Within MS-PBEl, Y₂CoNi₃Si₄ (P4̄m2) is found to have a DOS near EF (about ±0.2 eV) of 0.409 states/eV per atom, a spin polarization ratio near the Fermi energy of 15.05 % and a maximum local spin moment of 0.753 μ_B.
ordered Cs₀.₅K₀.₅CuC₂ (P4/mmm) (biaxial ε∥ = +1.5%, (001) plane) was studied in DFT (PBEsol), where its strain energy equals 1.141 meV atom⁻¹ and its mean biaxial stress (tension positive) equals 0.568 GPa.